Simulation summary

crystal  space group  theory  result
Ni$_{3}$CoAgNb  R3m  PBEsol  calculated density 9.874 g cm⁻³; ⟨d$_{NN}$⟩ 2.477 Å; unit-cell edge length a 4.688 Å; lattice parameter c 11.55 Å; mean nearest-neighbour (NN) distance of cobalt for a coordination number of 6 2.354 Å; mean nearest-neighbour (NN) distance of nickel for a coordination number of 6 2.347 Å
GaCoLa$_{2}$  R3m  LDA  mean Fermi speed 2.316 10⁵ m/s